rev-vdW-DF2 gives the bond scission of adsorbed COOH that gives CO2* and H* on ruthenium (10-15) (remark: not checked against measurements) a reaction energy (each species adsorbed separately) of -0.62 eV.
r²SCAN+rVV10 gives carbon in an interstitial position (C_i) in 2H-tungsten diselenide (remark: the spin is unsure; a lower state may be missing) a unpaired electrons (charge +1) of 1, a unpaired electrons (charge 0) of 0.0, a unpaired electrons (charge -1) of 1, a unpaired electrons (charge -2) of 0.0, a local moment on the C atom (charge +1, in its PAW sphere) of 0.03 μB and a local moment on the C atom (charge -1, in its PAW sphere) of 0.02 μB.